Calculated properties

1. reaction Ru(chd)(CO)3* + O* → Ru(chd)(CO)2* + CO2* on Ru(0001), chd: 1,3-cyclohexadiene: r²SCAN+rVV10//rev-vdW-DF2 (remark: the same calculation in rev-vdW-DF2 missed its lab check; only an estimate, as no saddle converged) activation barrier from the separately adsorbed reactants 1.76 eV
2. the reaction CH2CHCH2* + O* → CH2CCH2* + OH* on Mo(111): optB88-vdW//rev-vdW-DF2 (remark: the same calculation in rev-vdW-DF2 missed its lab check) activation barrier from the separately adsorbed reactants 1.29 eV